Simulation summary

Q: What does r2SCAN+U+rVV10 give for WO$_2$ (tungsten dioxide) (P6$_3$/mmc) (temperature: 300)?
A: The four-phonon contribution to the total scattering rate of heat-carrying phonons at room temperature (BTE, r2SCAN+U) is 2 % and the Λ$_{50}$ (r2SCAN+U phonon BTE, 300 K) is 261.5 nm.